DFT results

[DFT-PBEsol] rhombohedral MoNiCl6 in #148: lowest optical phonon frequency at Γ (imaginary shown as negative) = 109.6 cm⁻¹
[r2SCAN+SOC] RbAu2PSe4 in I222, +2.25% biaxial strain in the (001) plane: calculated E_g^dir = 1.418 eV
[MACE-MPA-0 (machine-learned potential)] fluorite-type PtAl2 in Fm-3m, +2% uniaxial strain along [111]: strain energy E_s = 2.489 meV/atom, uniaxial normal stress (compression negative) = 2.240 GPa
[PET-OMat-S (machine-learned potential)] tetragonal Al4Ni3Ru in #123: formation energy per atom = -0.7 eV per atom